Simulation summary

formula; symmetry; method; calculated band gap [eV]
BaCuP; P2_13, No. 198; HSE06; 1.5